| formula | symmetry | case | theory | result |
|---|---|---|---|---|
| BaAg$_{2}$SiS$_{4}$ | I222, no. 23 | cell parameters taken from BaAg$_{2}$SiSe$_{4}$ | r2SCAN | mean distance to the nearest neighbour 2.411 Å; mean distance from the S site to its 3 nearest neighbours 2.600 Å |
| MoWSi4 | Cmmm | on the lattice of MoWGe4 | r2SCAN | mean distance to the nearest neighbour 2.665 Å; mean distance from the Si site to its 10 nearest neighbours 2.723 Å |
| Ga$_{3}$Al$_{2}$P$_{2}$Bi$_{3}$ | R3m, no. 160 | cell parameters taken from Ga$_{3}$Al$_{2}$P$_{2}$Sb$_{3}$ | r2SCAN | mean distance to the nearest neighbour 2.472 Å; mean distance from the Bi site to its 4 nearest neighbours 2.628 Å |
| SrAs2O6 | C2/m | on the lattice of SrV2O6 | r2SCAN | mean distance to the nearest neighbour 1.853 Å; mean distance from the As site to its 5 nearest neighbours 1.843 Å |
| TiIr$_{2}$In | P4/mmm, no. 123 | cell parameters taken from ScIr$_{2}$In | r2SCAN | mean distance to the nearest neighbour 2.790 Å; mean distance from the Ti site to its 12 nearest neighbours 2.882 Å |
| Mg$_{3}$SnS$_{4}$ | P4/mmm, no. 123 | +3.6% shear deformation between [100] and [001] | r2SCAN | mean distance to the nearest neighbour 2.589 Å; shortest distance from S to its first shell of neighbours 2.530 Å; longest distance from S to its first shell of neighbours 2.816 Å |
| Rb4I3BrF4 | Amm2 | +1.5% uniaxial strain along [001], other dimensions held | r2SCAN | mean distance to the nearest neighbour 2.657 Å; shortest distance from F to its first shell of neighbours 2.466 Å; longest distance from F to its first shell of neighbours 2.948 Å |
| wurtzite GaP | P6$_{3}$mc, no. 186 | (11$\bar{2}$0) biaxial strain, ε$_{∥}$ = +1.5%, ε$_{⊥}$ = 0 | r2SCAN | mean distance to the nearest neighbour 2.376 Å; shortest distance from P to its first shell of neighbours 2.376 Å; longest distance from P to its first shell of neighbours 2.400 Å |
| SiGe$_{3}$O$_{8}$ | P$\bar{4}$, no. 81 | (001) biaxial strain, ε$_{∥}$ = +2.4%, ε$_{⊥}$ = 0 | HSE06 | mean distance to the nearest neighbour 1.690 Å; shortest distance from Si to its first shell of neighbours 1.624 Å; longest distance from Si to its first shell of neighbours 1.624 Å |
| GaB$_{4}$As$_{3}$PSb | P1, no. 1 | uniaxially strained by -2.4% along [100], zero transverse strain | r2SCAN | mean distance to the nearest neighbour 2.073 Å; shortest distance from B to its first shell of neighbours 1.971 Å; longest distance from B to its first shell of neighbours 2.268 Å |
| SrGe$_{2}$Te$_{3}$ | P$\bar{3}$m1, no. 164 | cell parameters taken from SrSn$_{2}$Te$_{3}$ | r2SCAN | mean distance to the nearest neighbour 3.215 Å; mean distance from the Ge site to its 6 nearest neighbours 3.172 Å |
| Ti$_{3}$S$_{5}$Se | Cm, no. 8 | cell parameters taken from Hf$_{3}$S$_{5}$Se | r²SCAN+D3(BJ) | mean distance to the nearest neighbour 2.455 Å; mean distance from the Ti site to its 6 nearest neighbours 2.497 Å |
| FeAu5 | Cmmm | on the lattice of PdAu5 | r2SCAN | mean distance to the nearest neighbour 2.830 Å; mean distance from the Fe site to its 12 nearest neighbours 2.863 Å |
| Ni3Pd | I4/mmm | on the lattice of Pt3Pd | r2SCAN | mean distance to the nearest neighbour 2.775 Å; mean distance from the Ni site to its 12 nearest neighbours 2.778 Å |
| 3R-CuInO$_{2}$ | - | +1.2% shear deformation between [11$\bar{2}$0] and [1$\bar{1}$00] | HSE06 | mean distance to the nearest neighbour 1.922 Å; shortest distance from O to its first shell of neighbours 1.838 Å; longest distance from O to its first shell of neighbours 1.838 Å |
| ZrGe$_{2}$C$_{3}$ | Imm2, no. 44 | cell parameters taken from ZrSi$_{2}$C$_{3}$ | PBEsol | mean distance to the nearest neighbour 1.946 Å; mean distance from the Ge site to its 4 nearest neighbours 1.926 Å |
| rock salt LaO | - | (001) biaxial strain, ε$_{∥}$ = +3%, ε$_{⊥}$ = 0 | r2SCAN | mean distance to the nearest neighbour 2.574 Å; shortest distance from O to its first shell of neighbours 2.574 Å; longest distance from O to its first shell of neighbours 2.652 Å |
| Hf3TiIn | Imm2 | +3% uniaxial strain along [100], other dimensions held | r2SCAN | mean distance to the nearest neighbour 3.013 Å; shortest distance from In to its first shell of neighbours 3.096 Å; longest distance from In to its first shell of neighbours 3.355 Å |
| LaPtGe$_{2}$Al | I4mm, no. 107 | cell parameters taken from LaPtGe$_{2}$Si | r2SCAN | mean distance to the nearest neighbour 2.618 Å; mean distance from the Al site to its 5 nearest neighbours 2.575 Å |
| Ca$_{2}$Co$_{3}$Cu | R$\bar{3}$m, no. 166 | cell parameters taken from Ca$_{2}$Co$_{3}$Au | r2SCAN | mean distance to the nearest neighbour 2.716 Å; mean distance from the Cu site to its 12 nearest neighbours 2.865 Å |
| Rb$_{2}$NaAsBr$_{2}$Cl$_{4}$ | I4/mmm, no. 139 | cell parameters taken from Cs$_{2}$NaAsBr$_{2}$Cl$_{4}$ | r2SCAN | mean distance to the nearest neighbour 2.811 Å; mean distance from the Rb site to its 12 nearest neighbours 3.801 Å |
| CoGe | Pnma, no. 62 | cell parameters taken from CoSi | r2SCAN | mean distance to the nearest neighbour 2.244 Å; mean distance from the Ge site to its 10 nearest neighbours 2.479 Å |
| Nb$_{2}$Ti$_{2}$CN$_{3}$ | P2/m, no. 10 | cell parameters taken from Nb$_{2}$Mo$_{2}$CN$_{3}$ | r2SCAN | mean distance to the nearest neighbour 2.170 Å; mean distance from the Ti site to its 6 nearest neighbours 2.190 Å |
| ScN | P63/mmc | on the lattice of YN | r2SCAN | mean distance to the nearest neighbour 2.320 Å; mean distance from the Sc site to its 5 nearest neighbours 2.373 Å |